Within r2SCAN, tetragonal MnCr2GeN (I4/mcm) is found to have an EFG V_zz (Cr) of -2.85 ×10²¹ V/m², a quadrupole asymmetry parameter for chromium of 0.43, an absolute value of eQV_zz/h at the chromium nucleus of 10.3 MHz, a Cr NQR frequency ν_NQR (highest line) of 5.33 MHz, an EFG V_zz (Mn) of -4.74 ×10²¹ V/m² and a quadrupole asymmetry parameter for manganese of 0.00.

orthorhombic lanthanum silicide (LaSi) (Cmcm) was studied in r2SCAN, where its EFG V_zz (Si) equals -3.36 ×10²¹ V/m² and its quadrupole asymmetry parameter for silicon equals 0.77.

hexagonal BaYMg6 intermetallic (P-6m2) was studied in r2SCAN, where its EFG V_zz (Ba) equals 0.49 ×10²¹ V/m², its quadrupole asymmetry parameter for barium equals 0.00, its absolute value of eQV_zz/h at the barium nucleus equals 2.82 MHz, its Ba NQR frequency ν_NQR (highest line) equals 1.41 MHz, its EFG V_zz (Y) equals 3.88 ×10²¹ V/m² and its quadrupole asymmetry parameter for yttrium equals 0.00.

Mn4GaSiC2 (P-6m2) was studied in r2SCAN, where its EFG V_zz (C) equals 0.41 ×10²¹ V/m² and its quadrupole asymmetry parameter for carbon equals 0.00.